DFT results

Formula, Method, Remark, Result, measured
B1 barium monosulfide, hybrid DFT (HSE06), -, theoretical bandgap energy 3.12 eV, band gap 3.8 eV (rock salt)
α-oxovanadium(IV) sulfate, r²SCAN+U+rVV10, the magnetic order is undecided, highest magnetic moment on any atom 0.73 Bohr magnetons; spontaneous magnetization 0.15 T; energy of the lowest non-ferromagnetic order relative to the ferromagnetic state 0.0 meV per magnetic atom, -